Computed values

With r2SCAN+rVV10 with PBEsol's Born charges and ε∞, we obtain for perovskite BaTiO3 with 1 Ca for Ba in 8 formula units (stress-free, space group R3m, pseudocubic axes a ≤ b ≤ c, single domain at 0 K and fixed strain) (remark: this method missed its lab check; functionals give different space groups; seems to include a switch that may be irreversible; the cell is polar, so this may be a frozen ferroelectric's response) a permittivity between fields of ±1 MV/cm (along b) of 304, a polarization induced by 1 MV/cm (along b, in the stiffer sense) of 4.99 μC/cm², an energy density stored at 1 MV/cm (along b, in the stiffer sense) of 2.35 J/cm³, a polarization induced by 1 MV/cm (along b, in the softer sense) of 48.70 μC/cm² and an energy density stored at 1 MV/cm (along b, in the softer sense) of 7.07 J/cm³.

Calculations on a rutile TiO₂ supercell (16 formula units) containing 1 oxygen vacancy and 2 Dy substituting for Ti (lowest-energy ordering found, stress-free lattice, symmetry P1, ideal rutile axes chosen so that a ≤ b, single domain, mechanically clamped response at 0 K) with GGA-PBEsol (remark: the same calculation in r2SCAN+rVV10 missed its lab check; the rutile cell is partly reconstructed; the rutile cell can't hold a distortion that may lower it; the field probably drives it into or near another form; the cell is polar, so this may be a frozen ferroelectric's response; undoped rutile TiO2 comes out much too soft) yield a permittivity between fields of ±1 MV/cm (along c) of 207, a polarization induced by 1 MV/cm (along c, in the stiffer sense) of 9.93 μC/cm², an energy density stored at 1 MV/cm (along c, in the stiffer sense) of 4.78 J/cm³, a polarization induced by 1 MV/cm (along c, in the softer sense) of 26.48 μC/cm² and an energy density stored at 1 MV/cm (along c, in the softer sense) of 13.27 J/cm³.

Calculations on La/Al co-doped SrTiO₃ perovskite (1 La replacing Sr and 1 Al replacing Ti per 4 f.u.) (lowest arrangement found, (111) film at 0% biaxial strain, space group P1, pseudocubic axes a ≤ b ≤ c, single domain at 0 K and fixed strain) with r2SCAN+rVV10 with PBEsol's Born charges and ε∞ (remark: this method missed its lab check; functionals disagree on how polar it is; for one orientation of the dopants; omits the quantum motion that keeps real SrTiO3 non-polar) yield a permittivity between fields of ±1 MV/cm (normal to the film) of 98.8, a polarization induced by 1 MV/cm (normal to the film, in the stiffer sense) of 8.00 μC/cm² and an energy density stored at 1 MV/cm (normal to the film, in the stiffer sense) of 3.59 J/cm³.

With DFT-LDA, we obtain for a rutile TiO₂ supercell (8 formula units) containing 1 oxygen vacancy and 2 Al substituting for Ti ((001) film, biaxial strain η = -1%, minimum-energy configuration among those sampled, Cm space group, ideal rutile coordinates with a ≤ b, single domain, strain-clamped, at 0 K) (remark: the same calculation in r2SCAN+rVV10 missed its lab check; undoped rutile TiO2 comes out much too soft) a permittivity between fields of ±1 MV/cm (normal to the film) of 63.8, a polarization induced by 1 MV/cm (normal to the film, in the stiffer sense) of 5.37 μC/cm² and an energy density stored at 1 MV/cm (normal to the film, in the stiffer sense) of 2.63 J/cm³.